DFT results

r2SCAN predicts that C₂InLi (R3̄m) has a magnetic moment of 0.0 Bohr magnetons per atom.
r2SCAN predicts that Al₁₀BeGeO₂₄Zn₆ (C2) has a magnetic moment of 0.0 Bohr magnetons per atom.
r2SCAN gives LiO₄PrSi (I4̄) (remark: 4f moments left out) a magnetic moment of 0.0 Bohr magnetons per atom.
r2SCAN gives CdO₄Sr₃ (I4̄3m) a magnetic moment of 0.0 Bohr magnetons per atom.
r2SCAN predicts that magnesiochromite (Cr₂MgO₄) has a magnetic moment of 0.0 Bohr magnetons per atom.
r2SCAN gives Ba₅F₂Nb₁₅O₂₃Sc (I4mm) a magnetic moment of 0.0 Bohr magnetons per atom.
r2SCAN gives CsGa₄PtSi₂ (P4/mmm) a magnetic moment of 0.0 Bohr magnetons per atom.
HSE06 gives B₄In₃LaO₁₂ (R3̄) a magnetic moment of 0.0 Bohr magnetons per atom.